Simulation summary

compound, space group, method, remark, E_form [eV atom⁻¹]
Mg4Hf2SiGeN8, P1, RPBE, doubtful: it includes the strain energy of another functional's geometry, -0.8